Simulation summary

MgZnHg6SeSTe6 [R3m, no. 160], +0.75% biaxial strain in the (0001) plane by PET-OMat-S+D3(BJ) (machine-learned potential) → ΔE vs. the undeformed cell 0.811 meV per atom, average in-plane normal stress (+ tensile, − compressive) 0.536 GPa
rhombohedral Hg$_2$Mg$_3$S$_4$Se [R3m], (0001) biaxial strain, ε = +2% by SevenNet-0 (machine-learned potential) → ΔE vs. the undeformed cell 4.509 meV per atom, average in-plane normal stress (+ tensile, − compressive) 1.387 GPa
MgZn3O4 [Amm2], +2.25% uniaxial strain along [001], other dimensions held by rigid-ion Morse (force field) → ΔE vs. the undeformed cell 3.321 meV per atom, uniaxial tensile stress (negative in compression) 3.813 GPa
La2SO6 [C2/c], +1.6% biaxial strain in the (010) plane by CHGNet 0.3.0 (machine-learned potential) → ΔE vs. the undeformed cell 2.580 meV per atom, average in-plane normal stress (+ tensile, − compressive) 1.808 GPa
hexagonal HfCo$_6$Ge$_4$Si$_2$ [P$\bar{6}$m2], +2% biaxial strain parallel to (11$\bar{2}$0), zero out-of-plane strain by MACE-MPA-0 (machine-learned potential) → ΔE vs. the undeformed cell 14.02 meV per atom, average in-plane normal stress (+ tensile, − compressive) 8.225 GPa
monoclinic In$_2$Ga$_3$AlSb$_6$ [Cm], sheared by +1.2% between the [010] and [100] axes by r²SCAN → ΔE vs. the undeformed cell 0.456 meV per atom, shear stress component 0.372 GPa
γ-magnesium orthosilicate, +2% [001] uniaxial strain, lateral dimensions fixed by rigid-ion Morse (force field) → ΔE vs. the undeformed cell 3.363 meV per atom, uniaxial tensile stress (negative in compression) 5.370 GPa
MgCu4Sn [F-43m], -1% uniaxial strain along [110] by PET-OMat-S (machine-learned potential) → ΔE vs. the undeformed cell 0.645 meV per atom, uniaxial tensile stress (negative in compression) -1.427 GPa
Sr3NbRu2O9 [Cmmm], +2% biaxial strain in the (001) plane, other dimensions held by MACE-MPA-0 (machine-learned potential) → ΔE vs. the undeformed cell 10.51 meV per atom, average in-plane normal stress (+ tensile, − compressive) 6.144 GPa
rhombohedral ordered AlP$_{0.5}$Sb$_{0.5}$ [R3m], (0001) biaxial strain, ε = +1% by r²SCAN+rVV10 → ΔE vs. the undeformed cell 2.234 meV per atom, average in-plane normal stress (+ tensile, − compressive) 1.461 GPa
SiGe [P63mc], -3% biaxial strain in the (0001) plane by PET-OMat-S (machine-learned potential) → ΔE vs. the undeformed cell 23.07 meV per atom, average in-plane normal stress (+ tensile, − compressive) -5.905 GPa
cubic strontium fluoride, +2.4% biaxial strain parallel to (110), zero out-of-plane strain by GGA-PBEsol (remark: doubtful) → ΔE vs. the undeformed cell 7.776 meV per atom
monoclinic SnSi$_5$Ge$_6$ [Cm], ε_[010] = -0.5%, uniaxial by GGA-PBEsol → ΔE vs. the undeformed cell 0.244 meV per atom, uniaxial tensile stress (negative in compression) -0.661 GPa
trigonal K$_2$PtC$_2$ [P$\bar{3}$m1], ε_[11$\bar{2}$0] = +2%, uniaxial by GGA-PBE → ΔE vs. the undeformed cell 0.814 meV per atom, uniaxial tensile stress (negative in compression) 0.529 GPa
orthorhombic ScGeSbTe$_4$ [Cmme], +1.6% biaxial strain parallel to (001), zero out-of-plane strain by MACE-MPA-0 (machine-learned potential) → ΔE vs. the undeformed cell 4.486 meV per atom, average in-plane normal stress (+ tensile, − compressive) 1.410 GPa
chalcopyrite zinc tin phosphide [I$\bar{4}$2d], ε_[001] = -3%, uniaxial by GGA-PBEsol → ΔE vs. the undeformed cell 4.597 meV per atom, uniaxial tensile stress (negative in compression) -2.100 GPa